ScPdCu₄ (space group F-43m)
functional: PET-OMat-S (machine-learned potential)
formation enthalpy: -0.34 eV atom⁻¹

Pd₉Al₂Bi (space group P4/mmm)
functional: r2SCAN meta-GGA
electronic density of states near the Fermi level (within about 0.4 eV): 0.547 states/eV per atom

Au₂Cu (space group I4/mmm), (001)-oriented surface, 5.7 Å film
functional: HSEsol+SOC
electronic density of states near the Fermi level (within about 0.2 eV): 0.243 states/eV per atom

LaIr₄Zn₈ (space group C2/m), Hg substitutional on Zn (next to 4 Ir and 6 Zn), 1 in 16
functional: MS0
remark: doubtful: it includes the strain energy of another functional's geometry
ΔE_sub: 0.87 eV

CaY₃ (space group P6₃/mmc), Hf substitutional on Ca, 1 in 6
functional: rMS-RPBEl
electronic density of states near the Fermi level (within about 0.4 eV): 1.686 states/eV per atom

Sc2Mn2CSi2 (space group I4/mmm), (100) surface, 5.7 Å film
functional: r2SCAN meta-GGA
remark: doubtful
z_max − z_min of the slab's atomic positions: 4.316 Å

RuCu₃Ni₅ (space group Imm2)
functional: r2SCAN meta-GGA
V/N: 11.3 Å³/atom

NbTi5O12 (space group C2/m), neutral Ti vacancy (site 2 of 3), 36-atom cell
functional: r2SCAN meta-GGA
average outward relaxation of the first-neighbor shell around the defect: 0.149 Å
maximum displacement of a host atom from its unrelaxed position: 0.235 Å

MnAu₂Ag₆ (space group C2/m)
functional: PET-OMat-S (machine-learned potential)
V/N: 17.5 Å³/atom

Ba3MnNb2O9 (space group P-3m1), neutral O vacancy (next to 1 Mn and 1 Nb), 30-atom cell, from the pure elements
functional: r2SCAN+rVV10
formation enthalpy: 6.18 eV

MnCr2GeSe6 (space group R3), neutral Cr interstitial, 30-atom cell
functional: DFT (PBEsol)
electronic density of states near the Fermi level (within about 0.4 eV): 0.428 states/eV per atom
spin polarization near the Fermi level: 23.40 %
net spin magnetisation per cell: 31.19 μB
largest local spin magnetic moment μ_spin: 3.804 μB

FeCo4PdPt5Cu (space group Pm)
functional: PBEsol+DMFT
largest screened d-shell local moment in the paramagnetic phase: 2.734 μB
maximum short-time (τ = 0) d-shell moment: 2.911 μB

Pb2SeTe (space group Pmn21), (100) surface, 6.8 Å film
functional: TM
ionization potential: 4.62 eV

Hf3Rh2Al3 (space group P-62m)
functional: DFT (PBEsol)
electronic density of states near the Fermi level (within about 0.4 eV): 0.507 states/eV per atom

Sr₂CuGa (space group R3m), (11-20)-oriented surface, 8.7 Å film
functional: r2SCAN meta-GGA
theoretical VBM–CBM gap: 0.00 eV

Sn2Ge2Se3Te (space group Pm), Bi substituting for Se (site 4 of 6), 1 in 12
functional: r2SCAN+rVV10
theoretical widest gap in the density of states around EF: 0.717 eV
theoretical gap between the highest occupied and lowest unoccupied levels: 0.000 eV